DFT results

cubic Mn2Sb2O7 [Fd-3m, No. 227] by PBEsol+DMFT (remark: not the ground state) => largest long-lived d-shell local moment in the paramagnetic state 4.893 Bohr magnetons, largest instantaneous d-shell moment m_inst 4.904 Bohr magnetons
monoclinic TiTa5 [P2_1/m, No. 11] by PBEsol+DMFT => largest long-lived d-shell local moment in the paramagnetic state 0.239 Bohr magnetons, largest instantaneous d-shell moment m_inst 1.612 Bohr magnetons, quasiparticle mass enhancement 1/Z 1.049
TiPtSe3Te [Cm] by PBEsol+DMFT => largest long-lived d-shell local moment in the paramagnetic state 0.000 Bohr magnetons, largest instantaneous d-shell moment m_inst 1.516 Bohr magnetons, quasiparticle mass enhancement 1/Z 1.036
orthorhombic K2MnSe2 [Ibam, No. 72] by PBEsol+DMFT (remark: not the ground state) => largest long-lived d-shell local moment in the paramagnetic state 4.768 Bohr magnetons, largest instantaneous d-shell moment m_inst 4.792 Bohr magnetons